Within HSE06, the (010) surface of Ti2NbAl3 [Cmmm] (11.9 Å film) is found to have an electronic DOS in a window of about ±0.2 eV centered on the Fermi energy of 0.517 states/eV per atom.